First-principles data

formula  system  functional  remark  Ta 4f7/2 core-level binding energy (CLBE, Fermi-level reference, aligned to one measured peak) [eV]  E_B(Ta 4f7/2) − E_B(substrate Ta 4f7/2) [eV]  initial-state part of BE(Ta 4f7/2) − BE(substrate Ta 4f7/2) [eV]  ΔBE_final(Ta 4f7/2) vs. substrate peak [eV]
bare Ta(110)  surface Ta atom (bonded to 10 Ta, and to B of the adsorbate; level with the adsorbate-free surface's top heavy atom) beside the adsorbed product of the step BCl3 → BCl2* + Cl*, coverage 0.81 per nm²  r2SCAN ΔSCF on r2SCAN+rVV10 geometries  its lab check passed, but had no case like this; the product may have lower forms  21.96  0.39  0.42  -0.03